the surface reaction CH3C(C)CH3* + O* ⟶ CH3C(C)CH2* + OH* on the Ru(0001) slab was studied in rev-vdW-DF2 (remark: not checked against measurements), where its reaction energy (each species adsorbed separately) equals 0.46 eV.
the elementary step Al(C2H5)2I* + * → Al(C2H5)2* + I* on Al3Ti(110) with Al termination was studied in r2SCAN+rVV10//rev-vdW-DF2 (remark: this method puts whole depositions too far uphill), where its reaction energy (each species adsorbed separately) equals -0.16 eV.
Within RPBE//rev-vdW-DF2, Ti(NH)F3* → Ti(NH)F2* + F* on N/Ti-terminated TiN(100) (remark: this method puts whole depositions too far uphill) is found to have a reaction energy (each species adsorbed separately) of 0.44 eV.
The reaction Ru(tmm)(CO)3 → C7H5O3Ru* + H* (by C-H scission; Ru(tmm)(CO)3 = tricarbonyl(trimethylenemethane)ruthenium) at a full inhibitor layer of butanal (bound by butanal → C4H7O* + ½ H2; 5.9 per nm²) on clean Mo(110) (1.54 nm² cell) was studied in optB88-vdW//r2SCAN+rVV10 (remark: not checked against measurements; the inhibitors move aside, over an unknown barrier), where its reaction energy (from the separated reactants to the adsorbed products) equals 2.01 eV.
Within r2SCAN+rVV10, the reaction C6H4N3* + H* → benzotriazole at a full inhibitor layer of benzotriazole (bound by benzotriazole + OH* → C6H4N3* + H2O; 2.1 per nm²) on a-SiO2 (4.1 OH/nm²) (1.45 nm² cell) (remark: this method missed its lab check on layers' densities and losses; one patch of a glass that a learned potential made; the slab has a lower form) is found to have a reaction energy (to the adsorbed products) of 1.84 eV, a reaction energy (to the separated products) of 2.76 eV and a desorption energy of the gaseous product of 0.92 eV.
The reaction Si-C + NH3 → Si-NH2 + H-C of one molecule with one Si-C bond in Si36N22C28H54 model of a-SiCN:H at 39 at% H (at one 1.89 Å bond picked for a low product, with the attacked Si bonded to 1 H, 1 N and 2 C, and the leaving C to 1 H and 3 Si at angles of 90°, 110° and 146° to the bond) was studied in r2SCAN on r2SCAN+rVV10 geometries (remark: the same calculation in r2SCAN+rVV10 missed its lab check on reaction energies; the glass is a bond-switching model), where its reaction energy (from the free gas and the empty glass, negative if favourable) equals -1.38 eV.
Within r2SCAN+rVV10, the reaction Ta(NMe2)5 → Ta(NMe2)4* + NMe2* (Ta(NMe2)5 = pentakis(dimethylamido)tantalum) on a-Al2O3 (7.2 OH/nm²) (1.11 nm² cell) (remark: not checked against measurements; one patch of a glass that a learned potential made; other bonds change too; the slab has a lower form) is found to have a reaction energy (from the separated reactants to the adsorbed products, with the surface annealed) of -2.00 eV.
Within r2SCAN+rVV10, the reaction H* + H* → H2(g) (recombinative desorption) with one atom from each of two neighbouring top atoms that aren't dimerised (SiH-H and GeH-H) on H-covered Si(001)-2×1 (2.36 nm² cell) (remark: not checked against measurements) is found to have a reaction energy (to the separated products) of 0.06 eV, a reaction energy (to the adsorbed products, before desorption) of 0.03 eV and a desorption energy of the gaseous product of 0.03 eV.